Calculated properties

## otherwise H-covered Ge(110), reaction BH3(g) → BH2* + H* (dissociative adsorption) at two bonded surface atoms (bare Ge and bare Ge), 1.36 nm² cell
HSE06-D3(BJ)//r2SCAN+rVV10 with a CCSD(T) cluster correction results
remark: not checked against measurements
E_ads of the unreacted molecule (negative = bound): -1.02 eV
reaction energy with the separated reactants as the zero of energy, to the product: -1.39 eV

## otherwise H-covered Si(110), reaction SiCl4(g) → SiCl3* + Cl* (dissociative adsorption) at two bonded surface atoms (bare Si and bare Si), 1.25 nm² cell
r2SCAN+rVV10 results
remark: not checked against measurements
E_ads of the unreacted molecule (negative = bound): -0.35 eV
reaction energy with the separated reactants as the zero of energy, to the product: -2.26 eV

## AlN(10-10) with NH2 on every surface Al and H on every surface N, one per atom, reaction N-H* + SiMe3(NMe2) → N-SiMe3* + HNMe2 (first ligand exchange), surface supercell of 0.93 nm²
RPBE//r2SCAN+rVV10 results
remark: not checked against measurements
E_ads of the unreacted molecule (negative = bound): 0.36 eV
E_rxn (separated products vs. separated reactants): 0.40 eV
pre-desorption reaction energy, from separated reactants to adsorbed products: 0.68 eV
desorption energy of the gaseous product: -0.28 eV

## α-cristobalite SiO2(101) with 4.9 Q3 silanols (single Si-OH) per nm², reaction O-AlMe(OiPr)* + NH3 → O-Al(NH2)(OiPr)* + CH4 (co-reactant's ligand exchange; following O-H* + AlMe2(OiPr) → O-AlMe(OiPr)* + CH4; the grafted Al is bonded to one O and one OH of the surface), surface supercell of 1.63 nm²
RPBE//r2SCAN+rVV10 results
remark: not checked against measurements
E_ads of the unreacted molecule (negative = bound): -0.68 eV
E_rxn (separated products vs. separated reactants): -0.67 eV
reaction energy for the lowest-energy site found, between separated reactants and separated products: -0.73 eV
pre-desorption reaction energy, from separated reactants to adsorbed products: -0.56 eV
desorption energy of the gaseous product: -0.11 eV

## Si0.5Ge0.5(100)-(2×1), with one F on each dimer atom, etch step (*Ge)(*Si)SiF2 + HF(g) → (*Si)SiF3 + *GeH (HF breaking the Si-Ge back bond; once the site has reacted with 1 F2), at a site where one Si atom starts bonded to F at 1.59, F at 1.59, Si at 2.34, Ge at 2.38 Å, 1.22 nm² cell
rev-vdW-DF2//r2SCAN+rVV10 results
remark: not checked against measurements; one random arrangement of the alloy
adsorption energy E_ads prior to reaction, with negative values for exothermic adsorption: -0.44 eV
reaction energy with the separated reactants as the zero of energy: -0.85 eV

## bare β-Si3N4(0001), etch step COF2(g) → COF (on 1 N and 1 Si) + F (on 1 Si) (COF2 breaking its C-F bond), 1.50 nm² cell
HSE06-D3(BJ)//r2SCAN+rVV10 results
remark: not checked against measurements; the path starts from an adduct; the surface is metastable, as it has a lower form
adsorption energy ΔE_ads of the unreacted species (more negative = more strongly bound): -3.11 eV